First-principles data

Task: estimate the r2SCAN meta-GGA result for Co2Ni3 in I4/mmm.
Answer: bulk modulus 223 GPa